First-principles data

compound; symmetry; system; theory; result
Zn2BaAs2; Pnma, #62; -; DFT-LDA; distance from As to its farthest first-shell neighbor 2.560 Å
AlGaInAs3; Cm, #8; [001] axis strained uniaxially by -0.5%; GGA-PBEsol; "distance from As to its farthest first-shell neighbor 2.635 Å; avg. transverse strain εT 0.169 %"
AlB3As4; Imm2, #44; -; r2SCAN+D3(BJ); distance from As to its farthest first-shell neighbor 2.144 Å
BiY4AsO4; C2/m, #12; [010] axis strained uniaxially by -4.5%; GGA-PBEsol; "distance from As to its farthest first-shell neighbor 3.875 Å; avg. transverse strain εT 1.618 %"
ZrHfAs2P2; Pm, #6; [100] axis strained uniaxially by +1.2%; GGA-PBE; "distance from As to its farthest first-shell neighbor 2.961 Å; avg. transverse strain εT -0.298 %"
TaNbAsP; Imm2; +1% biaxial strain in the (001) plane; GGA-PBE; "distance from As to its farthest first-shell neighbor 2.629 Å; strain along the (001) plane normal -0.921 %"
GaFeMnAs; P2_1, #4; (010) biaxial strain, ε = +0.75%; GGA-PBEsol; "distance from As to its farthest first-shell neighbor 2.999 Å; strain along the (010) plane normal -0.594 %"
SnVAs2Cl2; P2/m, #10; at 1 GPa; rVV10; "distance from As to its farthest first-shell neighbor 2.528 Å; volume change -2.076 %"
ordered InP0.625As0.375; Pm, #6; [100] axis strained uniaxially by +0.8%; GGA-PBE; "distance from As to its farthest first-shell neighbor 2.679 Å; avg. transverse strain εT -0.150 %"
In7N2P3As2; Cm, #8; (010) biaxial strain, ε = -1.5%; GGA-PBEsol; "distance from As to its farthest first-shell neighbor 2.614 Å; strain along the (010) plane normal 1.214 %"
Bi4AsTe4Cl; C2/m, #12; (100) biaxial strain, ε = -2%; PBE+D3(BJ); "distance from As to its farthest first-shell neighbor 3.015 Å; strain along the (100) plane normal 2.303 %"
GaAl7As4Sb4; Cm; -1.5% biaxial strain in the (100) plane; GGA-PBEsol; "distance from As to its farthest first-shell neighbor 2.493 Å; strain along the (100) plane normal 0.742 %"
rammelsbergite (NiAs2); Pnnm; -; r2SCAN meta-GGA; distance from As to its farthest first-shell neighbor 2.457 Å
MnCuAs; Pmm2, #25; -; GGA-PBEsol; distance from As to its farthest first-shell neighbor 2.621 Å
AlGaNAs; Pmm2, #25; -; r2SCAN meta-GGA; distance from As to its farthest first-shell neighbor 2.378 Å
SbNb2AsO10; Pm; +1.2% biaxial strain in the (001) plane; r2SCAN meta-GGA; "distance from As to its farthest first-shell neighbor 2.115 Å; strain along the (001) plane normal -0.469 %"